{"formula": "Mo(110)-(2×1)-O (θ = 1/2, 3-fold hollow sites)", "case": "surface Mo atom (bonded to 2 O and 10 Mo, and to Cl of the adsorbate; 1.1 Å below the adsorbate-free surface's top heavy atom; one of 2 alike) beside reacted Si2Cl6 (split into Cl4Si2 (on O) and 2 × Cl (on Mo)), surface coverage 0.89 nm⁻²", "xc": "PBEsol ΔSCF on r²SCAN+rVV10 geometries", "remark": "its lab check passed, but had no case like this; other products may be lower", "BE(Mo 3d5/2) relative to the Fermi edge with single-line experimental calibration [eV]": 228.27, "XPS chemical shift of Mo 3d5/2 from the substrate component [eV]": 0.37}